First-principles data

Calculations on the Si-doped Σ17(530)[001] symmetric tilt grain boundary in bcc Mo (sitting substitutionally on Mo positions, solute excess counted as 3.46 solute atoms per nm²) with r2SCAN yield a shortest silicon-molybdenum distance of 2.42 Å, a silicon solute charge by Bader partitioning of -0.49 e and a GB expansion along the plane normal, referenced to the clean GB of -0.17 Å.